{"formula": "Ta3MoAs3P", "sg": "Cm", "xc": "r²SCAN", "volume [Å³ per atom]": 16.6}